Calculated properties

formula & space group & method & density of states within about 0.4 eV of the Fermi level [states/eV per atom] & spin polarisation near the Fermi level [%] & largest spin moment on one atom [μB] \\
\hline
Be3Ti & R-3m & r2SCAN & 0.335 & 0.90 & 0.753 \\